Calculated properties

a mean-field microkinetic model on rev-vdW-DF2 (worse than guessing on published processes) run on thermal ALD of Rh on Rh(111) using Rh(hfac)(CO)2 followed by H2O, doses: 10 Pa for 2 s then 100 Pa for 10 s, with 5 s purges, hfac: hexafluoroacetylacetonate (remark: this model missed its lab check; the model has no sink for the precursor's carbon, so any that stays limits growth; self-limited growth, with solid C favoured) finished: net Rh gain per ALD cycle at a substrate temperature of 200 °C = 0.45 atoms/nm²